Computed values

## TaSi₂ (space group P6₂22), point defect Cu_{Ta}
DFT-PBEsol results
remark: not checked against measurements
formation energy relative to the most stable Cu site in the extreme Ta-rich limit, where a native defect has zero formation energy: 4.35 eV
formation energy relative to the most stable Cu site in the extreme Si-rich limit, where a native defect has zero formation energy: 0.00 eV
formation energy above that of the most favorable Cu site, for chemical potentials at the middle of their allowed range: 1.24 eV

## Ru₂Al₃ (space group I4/mmm), point defect Cu_{Al}, Al 2a site
DFT (r2SCAN) results
remark: not checked against measurements
formation energy relative to the most stable Cu site in the extreme Ru-rich limit, where a native defect has zero formation energy: 0.42 eV
formation energy relative to the most stable Cu site in the extreme Al-rich limit, where a native defect has zero formation energy: 2.54 eV
formation energy above that of the most favorable Cu site, for chemical potentials at the middle of their allowed range: 0.76 eV

## ZrSi₂ (space group Cmcm), off-center Cu_Zr
DFT-PBEsol results
remark: not checked against measurements
formation energy relative to the most stable Cu site in the extreme Zr-rich limit, where a native defect has zero formation energy: 4.67 eV
formation energy relative to the most stable Cu site in the extreme Si-rich limit, where a native defect has zero formation energy: 0.00 eV
formation energy above that of the most favorable Cu site, for chemical potentials at the middle of their allowed range: 1.94 eV

## Ni₂Al₃ (space group P-3m1), point defect Cu_{Ni}
DFT-PBEsol results
remark: not checked against measurements
formation energy relative to the most stable Cu site in the extreme Ni-rich limit, where a native defect has zero formation energy: 0.13 eV
formation energy relative to the most stable Cu site in the extreme Al-rich limit, where a native defect has zero formation energy: 0.00 eV
formation energy above that of the most favorable Cu site, for chemical potentials at the middle of their allowed range: 0.00 eV

## Al3Ti (space group I4/mmm), Cu on Al's site, the 4d Al site, D022 structure
DFT-PBEsol results
remark: not checked against measurements
formation energy relative to the most stable Cu site in the extreme Al-rich limit, where a native defect has zero formation energy: 0.96 eV
formation energy relative to the most stable Cu site in the extreme Ti-rich limit, where a native defect has zero formation energy: 0.00 eV
formation energy above that of the most favorable Cu site, for chemical potentials at the middle of their allowed range: 0.00 eV

## TiSi (space group Pnma), point defect Cu_{Si}
DFT-PBEsol results
remark: not checked against measurements
formation energy relative to the most stable Cu site in the extreme Ti-rich limit, where a native defect has zero formation energy: 0.00 eV
formation energy relative to the most stable Cu site in the extreme Si-rich limit, where a native defect has zero formation energy: 2.23 eV
formation energy above that of the most favorable Cu site, for chemical potentials at the middle of their allowed range: 0.00 eV

## RhAl (space group Pm-3m), point defect Cu_{Rh}
RPBE results
remark: not checked against measurements
formation energy relative to the most stable Cu site in the extreme Rh-rich limit, where a native defect has zero formation energy: 2.27 eV
formation energy relative to the most stable Cu site in the extreme Al-rich limit, where a native defect has zero formation energy: 0.00 eV
formation energy above that of the most favorable Cu site, for chemical potentials at the middle of their allowed range: 0.76 eV

## NbSi₂ (space group P6₂22), point defect Cu_{Si}
RPBE results
remark: not checked against measurements
formation energy relative to the most stable Cu site in the extreme Nb-rich limit, where a native defect has zero formation energy: 0.00 eV
formation energy relative to the most stable Cu site in the extreme Si-rich limit, where a native defect has zero formation energy: 2.25 eV
formation energy above that of the most favorable Cu site, for chemical potentials at the middle of their allowed range: 0.00 eV